{"formula": "K on AlGaSb2(001)", "xc": "r2SCAN", "energy per unit interface area [J/m^2]": -0.584}
{"formula": "Ru2Si/BP (001) stack", "xc": "r2SCAN", "energy per unit interface area [J/m^2]": 1.29}
{"formula": "Mo2C on InGaAs2(001)", "xc": "r2SCAN", "energy per unit interface area [J/m^2]": 1.47}
{"formula": "ZrSi2/Si (001) stack", "xc": "r2SCAN", "energy per unit interface area [J/m^2]": 0.968}
{"formula": "Rh/Si (111) stack", "xc": "r2SCAN", "energy per unit interface area [J/m^2]": -5.01}
{"formula": "YAs/CdS (0001) stack", "xc": "r2SCAN", "energy per unit interface area [J/m^2]": -0.990}
{"formula": "TiGe2/CdSe (000-1) stack", "xc": "r2SCAN", "energy per unit interface area [J/m^2]": 0.549}
{"formula": "W/CdSe (000-1) stack", "xc": "r2SCAN", "energy per unit interface area [J/m^2]": 1.75}
{"formula": "ZrSi/SiGe (001) stack", "xc": "r2SCAN", "energy per unit interface area [J/m^2]": 1.66}
{"formula": "V/InGaP2 (110) stack", "xc": "r2SCAN", "energy per unit interface area [J/m^2]": -0.287}
{"formula": "NiSi2/Ga2AsP (110) stack", "xc": "r2SCAN", "energy per unit interface area [J/m^2]": 0.975}
{"formula": "VSi2/InGaP2 (110) stack", "xc": "r2SCAN", "energy per unit interface area [J/m^2]": 1.61}
{"formula": "Li/GaSb (001) stack", "xc": "r2SCAN", "energy per unit interface area [J/m^2]": -2.93}
{"formula": "La/Si (110) stack", "xc": "r2SCAN", "energy per unit interface area [J/m^2]": -1.72}
{"formula": "HfGe2/CdSe (000-1) stack", "xc": "r2SCAN", "energy per unit interface area [J/m^2]": -0.383}
{"formula": "Sb/SiGe (110) stack", "xc": "r2SCAN", "energy per unit interface area [J/m^2]": 0.517}